Calculated properties

Ti4C3 (R3m) by BEEF-vdW (remark: doubtful: it includes the strain energy of another functional's geometry) => formation enthalpy -0.76 eV/atom
As1 I1 Zn1 (Cmcm) by rVV10 (remark: without LO-TO splitting) => maximum zone-center phonon frequency (no LO-TO splitting) 253 1/cm
tetragonal potassium azide, -2% uniaxial strain along [100] by PBEsol => low-frequency dielectric constant 5.7; vs lab value: unstrained KN3 (I4/mcm): static permittivity = 6.9
cinnabar-type mercury selenide (P3221), +3% biaxial strain in the (11-20) plane by rVV10 => lowest zone-center optical phonon frequency (negative if imaginary) 26.65 1/cm